| formula | symmetry | theory | remark | K/G | vl [km s⁻¹] | speed of sound (transverse waves) [km s⁻¹] | Debye-averaged speed of sound [km s⁻¹] | characteristic Debye temperature Θ [K] | κ_min [W/m·K] |
|---|---|---|---|---|---|---|---|---|---|
| SrCaLa2Co | P4/mmm | r2SCAN meta-GGA | metallic, and in good metals electrons carry most of the heat | 1.80 | 3.49 | 1.97 | 2.19 | 198 | 0.38 |